compound  symmetry  system  theory  result  measured
Ag4 Ca1 Mg1  F-43m  -  r²SCAN  lattice constant a 7.898 Å; density 6.686 g/cm³; mean distance to the nearest neighbour 2.947 Å  -
tetragonal BaO2  I4/mmm  -  r²SCAN  lattice constant a 3.810 Å; lattice constant c 6.857 Å; density 5.648 g/cm³; mean distance to the nearest neighbour 1.883 Å; shortest distance from O to its first shell of neighbours 1.480 Å; longest distance from O to its first shell of neighbours 1.480 Å  a = 3.816, c = 6.851 Å (C11, tetragonal), density = 5.43 g/cm³ (tetragonal)
In2 Pd1 Zr1  P4/mmm  -  r²SCAN  lattice constant a 3.219 Å; lattice constant c 7.584 Å; density 9.027 g/cm³; mean distance to the nearest neighbour 2.894 Å  -
Ga4AlN2As3  R3m  +1% biaxial strain in the (0001) plane  r²SCAN  lattice constant a 3.730 Å; lattice constant c 45.27 Å; density 5.101 g/cm³; mean distance to the nearest neighbour 2.152 Å; shortest distance from Al to its first shell of neighbours 1.870 Å; longest distance from Al to its first shell of neighbours 1.870 Å  -